First-principles data

NiAl (CsCl structure) Σ3 (112)[1-10] STGB containing Ti substituted for Al, number of solute atoms per unit GB area = 1.24 nm⁻² by r²SCAN → min. Ti-Ni interatomic distance, d_min 2.44 angstrom, min. Ti-Al interatomic distance, d_min 2.85 angstrom, increase in normal expansion over the pure, solute-free grain boundary 0.01 angstrom